Computed values

At the LAK on r2SCAN geometries level, the O atom (of those within 4 Å) whose 1s level changes most at an O vacancy holding two H (charge 0) in low-density amorphous structure of InGaZnO4 at 5.53 grams per cubic centimetre (remark: such values missed their lab check; a learned potential made the glass; some sites aren't minima in HSE06; some sites include a lasting rearrangement of the glass) shows a mean magnitude of the ¹⁷O quadrupolar coupling constant C_Q over 8 sites of 3.82 MHz, a minimum absolute nuclear quadrupole coupling constant C_Q of oxygen-17 among 8 sites of 2.30 MHz, a 8-site maximum of the magnitude of C_Q = eQV_zz/h for O-17 of 5.35 MHz and a 1σ spread in the magnitude of C_Q(¹⁷O) across 8 sites of 1.11 MHz.